First-principles data

Within PBEsol, Ta substituting for Al at the Σ3 (112)[1-10] symmetric tilt grain boundary in CsCl-type RuAl (one solute atom per 0.87 nm²) (remark: not checked against measurements) is found to have a solute-induced change in the work of separation per solute atom in the Rice-Wang model, lowest-energy site on either fracture surface (negative = embrittling) of 0.19 eV.
Within PBEsol, TiSi2 (Strukturbericht C54), (011) twin boundary, B on Si site (one solute atom per 1.13 nm², with a the shortest axis and c the longest) (remark: not checked against measurements; the fracture surfaces are metastable) is found to have a solute-induced change in the work of separation per solute atom in the Rice-Wang model, lowest-energy site on either fracture surface (negative = embrittling) of -1.08 eV.
Mn-doped Σ7 (21-30)[0001] symmetric tilt grain boundary of hcp Ru (one solute atom per 0.61 nm²) was studied in r2SCAN (remark: only its sign was checked against measurements; the host has moments that may be an artifact), where its Δ(2γ_int) per solute atom in the Rice-Wang model, solute in the as-cleaved position (negative = embrittling) equals -0.29 eV and its change in the Griffith work of interfacial separation due to the solute (solute left at the site where cleavage finds it) equals -0.08 J m-2.
interstitial N at the Σ11 (113)[1-10] symmetric tilt grain boundary in L12 Al3Sc (one solute atom per 1.11 nm²) was studied in r2SCAN (remark: not checked against measurements), where its Δ(2γ_int) per solute atom in the Rice-Wang model, solute in the as-cleaved position (negative = embrittling) equals 0.01 eV, its change in the Griffith work of interfacial separation due to the solute (solute left at the site where cleavage finds it) equals 0.00 J m-2 and its free-surface segregation energy from an interstitial site in bulk Al3Sc (negative if bound), solute left where the cleavage finds it equals -0.68 eV.
As substituting for Si at the (211) twin boundary in C11b WSi2 (one solute atom per 0.85 nm²) was studied in r2SCAN (remark: not checked against measurements), where its Δ(2γ_int) per solute atom in the Rice-Wang model, solute in the as-cleaved position (negative = embrittling) equals -0.40 eV, its change in the Griffith work of interfacial separation due to the solute (solute left at the site where cleavage finds it) equals -0.07 J m-2 and its E_seg^FS (substitutional in bulk WSi2 → as-cleaved surface site, negative = bound) equals -1.05 eV.
interstitial C at the Si-terminated CoSi2(111)–N-terminated WC-type TaN(0001) coincidence boundary (one solute atom per 0.86 nm², matched at 7:12 surface cells, rotated by 10.9°, TaN strained by -2.2% and -2.2%) was studied in PBEsol (remark: the same calculation in r2SCAN missed its lab check; an idealized interface, with no sites tried inside the TaN; a lower structure may exist; the clean interface may be only metastable; a lower, rearranged form isn't counted; the conductor would break within itself first; the fracture surfaces are metastable), where its Rice-Wang change in cleavage work per impurity atom (negative when embrittling), impurity left on the TaN side of the cleaved interface equals 0.56 eV.
S substituting for Ru at the coincidence interface of RuAl(110) with Ta-terminated WC-type TaN(0001) (one solute atom per 1.51 nm², matched at 6:10 surface cells, rotated by 24.7°, TaN strained by 1.6% and -0.5%) was studied in PBEsol (remark: the same calculation in r2SCAN missed its lab check; an idealized interface, with no sites tried inside the TaN; the conductor would break within itself first), where its Rice-Wang change in cleavage work per impurity atom (negative when embrittling), impurity left on the TaN side of the cleaved interface equals -3.28 eV.
Within RPBE, boron at the coincidence-lattice interface of rhodium (111) with the (0001) face of β-phase Si3N4 (one solute atom per 1.56 nm², matched at 25:3 surface cells, rotated by 30°, Si3N4 strained by 2% and 2%) (remark: the same calculation in r2SCAN missed its lab check; an idealized interface, with no sites tried inside the Si3N4) is found to have a Rice-Wang embrittlement energy per solute atom, signed negative for embrittlers and positive for cohesion enhancers, solute ending up on the Rh fracture surface of 0.53 eV.
Within RPBE, S in the Σ5 (001) twist grain boundary of BCC Mo (one solute atom per 0.99 nm²) (remark: only its sign in r2SCAN was checked against measurements) is found to have a solute-induced change in the work of separation per solute atom in the Rice-Wang model, lowest-energy site on either fracture surface (negative = embrittling) of -2.24 eV.
Within r2SCAN, interstitial N at the coincidence interface of tetragonal MoSi2(110) with N-terminated wurtzite AlN(000-1) (one solute atom per 0.71 nm², matched at 4:9 surface cells, rotated by 0.1°, AlN strained by -2.8% and -3.1%) (remark: this method missed its lab check; an idealized interface, with no sites tried inside the AlN; the conductor would break within itself first; the fracture surfaces are metastable) is found to have a Rice-Wang change in cleavage work per impurity atom (negative when embrittling), impurity left on the MoSi2 side of the cleaved interface of 0.02 eV and a change in ideal work of separation per unit area on solute segregation, solute remaining on the MoSi2 surface of 0.00 J m-2.
Within RPBE, P at the coincidence interface of Rh(111) with N-terminated TiN(111) (one solute atom per 1.00 nm², matched at 16:13 surface cells, rotated by 13.9°, TiN strained by -0.4% and -0.4%) (remark: the same calculation in r2SCAN missed its lab check; an idealized interface, with no sites tried inside the TiN) is found to have a Rice-Wang embrittlement energy per solute atom, signed negative for embrittlers and positive for cohesion enhancers, solute ending up on the Rh fracture surface of -0.70 eV.
Within PBEsol, Ti segregated to the coincidence interface between Cu(111) and C-terminated 3C-SiC(-1-1-1) (one solute atom per 0.72 nm², matched at 13:9 surface cells, rotated by 13.9°, SiC strained by -1.4% and -1.4%) (remark: the same calculation in r2SCAN missed its lab check; an idealized interface, with no sites tried inside the SiC; includes a transfer of charge that parted faces wouldn't have) is found to have a Rice-Wang change in cleavage work per impurity atom (negative when embrittling), impurity left on the SiC side of the cleaved interface of -1.94 eV.
Within PBEsol, Cl dopant at the coincident-lattice interphase boundary between Ir(111) and body-centred cubic Ta(110) (one solute atom per 0.77 nm², matched at 6:5 surface cells, rotated by 19.5°, Ta strained by 0.8% and -1.3%) (remark: the same calculation in r2SCAN missed its lab check; an idealized interface, with no sites tried inside the Ta; the conductor would break within itself first) is found to have a Rice-Wang embrittlement energy per solute atom, signed negative for embrittlers and positive for cohesion enhancers, solute ending up on the Ta fracture surface of -5.44 eV.
Within r2SCAN, Al substituting for Si at the tetragonal MoSi2(110)/Ti-terminated TiN(111) coincidence interface (one solute atom per 0.71 nm², matched at 4:9 surface cells, rotated by 0.1°, TiN strained by 0.9% and 0.6%) (remark: this method missed its lab check; an idealized interface, with no sites tried inside the TiN; the conductor would break within itself first) is found to have a Rice-Wang change in cleavage work per impurity atom (negative when embrittling), impurity left on the TiN side of the cleaved interface of 1.16 eV and a change in ideal work of separation per unit area on solute segregation, solute remaining on the TiN surface of 0.26 J m-2.
Sc solute atom at the [1-10]-axis Σ11 symmetric tilt CSL boundary on the (113) plane of fcc Rh (one solute atom per 0.84 nm²) was studied in r2SCAN (remark: only its sign was checked against measurements), where its solute-induced change in the work of separation per solute atom in the Rice-Wang model, lowest-energy site on either fracture surface (negative = embrittling) equals -0.32 eV and its change in ideal work of separation per area, solute in its most stable free-surface site on either side equals -0.06 J m-2.
Within RPBE, S at the coincidence interface of Cu(111) with Al-terminated wurtzite AlN(0001) (one solute atom per 0.72 nm², matched at 13:9 surface cells, rotated by 13.9°, AlN strained by -2.2% and -2.2%) (remark: the same calculation in r2SCAN missed its lab check; an idealized interface, with no sites tried inside the AlN; the conductor would break within itself first; includes a transfer of charge that parted faces wouldn't have) is found to have a Rice-Wang change in cleavage work per impurity atom (negative when embrittling), impurity left on the AlN side of the cleaved interface of -3.34 eV.
Cl substituting for Co at the coincidence interface of Si-terminated CoSi2(111) with β-Si3N4(0001) (one solute atom per 0.49 nm², matched at 4:1 surface cells, rotated by 0°, Si3N4 strained by -1.2% and -1.2%) was studied in RPBE (remark: the same calculation in r2SCAN missed its lab check; an idealized interface, with no sites tried inside the Si3N4; the fracture surfaces are metastable; includes a transfer of charge that parted faces wouldn't have), where its Rice-Wang change in cleavage work per impurity atom (negative when embrittling), impurity left on the Si3N4 side of the cleaved interface equals -2.13 eV.
Ag dopant at the coincident-lattice interphase boundary between Cu(111) and body-centred cubic Ta(110) (one solute atom per 0.78 nm², matched at 14:10 surface cells, rotated by 10.2°, Ta strained by 3.1% and -2.7%) was studied in RPBE (remark: the same calculation in r2SCAN missed its lab check; an idealized interface, with no sites tried inside the Ta; the conductor would break within itself first), where its Rice-Wang embrittlement energy per solute atom, signed negative for embrittlers and positive for cohesion enhancers, solute ending up on the Ta fracture surface equals -0.80 eV.
substitutional Cu on Si sites at the Σ11 (113)[1-10] symmetric tilt grain boundary of fluorite-type NiSi2 (one solute atom per 0.72 nm²) was studied in RPBE (remark: not checked against measurements), where its Δ(2γ_int) per solute atom in the Rice-Wang model, solute in the as-cleaved position (negative = embrittling) equals 1.00 eV.
Cl solute atom in the Σ9 (114)/[1-10] symmetric tilt GB of face-centred cubic Cu (one solute atom per 1.08 nm²) was studied in RPBE (remark: only its sign in r2SCAN was checked against measurements), where its Δ(2γ_int) per solute atom in the Rice-Wang model, solute in the as-cleaved position (negative = embrittling) equals -2.30 eV.
Cl substituting for Ni at the Σ5 (210)[001] symmetric tilt grain boundary in CsCl-type NiAl (one solute atom per 0.73 nm²) was studied in PBEsol (remark: not checked against measurements; a lower, rearranged form isn't counted), where its solute-induced change in the work of separation per solute atom in the Rice-Wang model, lowest-energy site on either fracture surface (negative = embrittling) equals -4.47 eV.
Si substituting for Al at the coincidence interface of Al3Sc(111) with Ti-terminated TiN(111) (one solute atom per 0.87 nm², matched at 1:4 surface cells, rotated by 0°, TiN strained by -3.4% and -3.4%) was studied in PBEsol (remark: the same calculation in r2SCAN missed its lab check; an idealized interface, with no sites tried inside the TiN; the conductor would break within itself first), where its Rice-Wang change in cleavage work per impurity atom (negative when embrittling), impurity left on the Al3Sc side of the cleaved interface equals -0.13 eV.
Within RPBE, N at the Σ5 (210)[001] symmetric tilt grain boundary in bcc W (one solute atom per 0.90 nm²) (remark: only its sign in r2SCAN was checked against measurements) is found to have a Δ(2γ_int) per solute atom in the Rice-Wang model, solute in the as-cleaved position (negative = embrittling) of -0.97 eV.
Within RPBE, Cl-for-Al substitution at the Σ5 (310)[001] symmetric tilt grain boundary in IrAl of CsCl type (one solute atom per 0.85 nm²) (remark: not checked against measurements) is found to have a solute-induced change in the work of separation per solute atom in the Rice-Wang model, lowest-energy site on either fracture surface (negative = embrittling) of -3.04 eV.
Within RPBE, W replacing Cu at the (101)[010] STGB in θ-CuAl2 (one solute atom per 0.92 nm²) (remark: not checked against measurements; a lower structure of the clean boundary exists) is found to have a Δ(2γ_int) per solute atom in the Rice-Wang model, solute in the as-cleaved position (negative = embrittling) of 0.65 eV.
Ni solute atom at the [001] symmetric tilt Σ5 (210) grain boundary in face-centred cubic Ag (one solute atom per 0.75 nm²) was studied in RPBE (remark: only its sign in r2SCAN was checked against measurements), where its Δ(2γ_int) per solute atom in the Rice-Wang model, solute in the as-cleaved position (negative = embrittling) equals 0.68 eV.
B at the coincidence interface of Rh(111) with Ta-terminated WC-type TaN(0001) (one solute atom per 1.00 nm², matched at 16:13 surface cells, rotated by 13.9°, TaN strained by 1.5% and 1.5%) was studied in RPBE (remark: the same calculation in r2SCAN missed its lab check; an idealized interface, with no sites tried inside the TaN; the conductor would break within itself first), where its Rice-Wang change in cleavage work per impurity atom (negative when embrittling), impurity left on the TaN side of the cleaved interface equals 0.33 eV.
Within RPBE, aluminum at the coincidence-lattice interface of iridium (111) with the (0001) face of β-phase Si3N4 (one solute atom per 1.60 nm², matched at 25:3 surface cells, rotated by 30°, Si3N4 strained by 3.2% and 3.2%) (remark: the same calculation in r2SCAN missed its lab check; an idealized interface, with no sites tried inside the Si3N4) is found to have a Rice-Wang embrittlement energy per solute atom, signed negative for embrittlers and positive for cohesion enhancers, solute ending up on the Ir fracture surface of 0.33 eV.
substitutional Mo on Co sites at the Σ11 (113)[1-10] symmetric tilt grain boundary of fluorite-type CoSi2 (one solute atom per 0.94 nm²) was studied in RPBE (remark: not checked against measurements; the fracture surfaces are metastable), where its Δ(2γ_int) per solute atom in the Rice-Wang model, solute in the as-cleaved position (negative = embrittling) equals 0.38 eV.
Within r2SCAN, interstitial B at the Σ5 (310)[001] symmetric tilt grain boundary in CsCl-type RhAl (one solute atom per 0.84 nm²) (remark: not checked against measurements) is found to have a solute-induced change in the work of separation per solute atom in the Rice-Wang model, lowest-energy site on either fracture surface (negative = embrittling) of -0.20 eV, a change in ideal work of separation per area, solute in its most stable free-surface site on either side of -0.04 J m-2 and an E_seg^FS (interstitial in bulk RhAl → lowest-energy site on either fracture surface, negative = bound) of -4.88 eV.
Cl at the Σ9 (221)[1-10] symmetric tilt grain boundary in fcc Ir (one solute atom per 0.89 nm²) was studied in PBEsol (remark: only its sign in r2SCAN was checked against measurements), where its Δ(2γ_int) per solute atom in the Rice-Wang model, solute in the as-cleaved position (negative = embrittling) equals -3.54 eV.
P substituting for Al at the coincidence interface of Al3Sc(111) with Ta-terminated WC-type TaN(0001) (one solute atom per 0.87 nm², matched at 1:4 surface cells, rotated by 0°, TaN strained by -1.6% and -1.6%) was studied in r2SCAN (remark: this method missed its lab check; an idealized interface, with no sites tried inside the TaN; the host has moments that may be an artifact; the conductor would break within itself first), where its Rice-Wang change in cleavage work per impurity atom (negative when embrittling), impurity left on the Al3Sc side of the cleaved interface equals -0.80 eV and its change in ideal work of separation per unit area on solute segregation, solute remaining on the Al3Sc surface equals -0.15 J m-2.